Formula & Space group & Functional & ΔE to next VB (same spin) [eV] \\
\hline
monoclinic Cr2NiAg2S6 & C2/m, no. 12 & r2SCAN & 0.04 \\
Th4CmO10 & I4/mmm & r2SCAN & 0.08 \\
RbCuHF6 & P1 & r2SCAN & 0.07 \\
Sr2Ti6O13 & C2/m & r2SCAN+U & 0.04 \\
NiNb2O6 & P42/mnm & r2SCAN+U & 0.06 \\
monoclinic InMnCsBr4 & P21/m, no. 11 & r2SCAN+U+rVV10 & 0.04 \\
monoclinic Mn3Fr2Cl8 & C2/m, no. 12 & r2SCAN+U+rVV10 & 0.08 \\
monoclinic IrTiYO6 & C2/c, no. 15 & r2SCAN & 0.25 \\
Nb4H3S8 & P-6m2 & r2SCAN+rVV10 & 0.12 \\
tetragonal EuBaI2F2 & P4mm, no. 99 & r2SCAN+rVV10 & 0.00 \\
CmZnPO & R-3m & r2SCAN & 0.00 \\
tetragonal NpMg3N4 & I4/mmm, no. 139 & r2SCAN & 0.21 \\